At the CCSD(T)//PBE0-D3(BJ) level, the gas-phase reaction WO2F2 → WO2F + F shows a bond dissociation enthalpy at 298 K of 578.6 kJ/mol.
According to r2SCAN-D4//PBE0-D3(BJ), the gas-phase reaction AlEt3(AsH3) → AlEt3 + AsH3 (remark: this method missed its lab check) has a bond dissociation enthalpy at 298 K of 36.3 kJ/mol.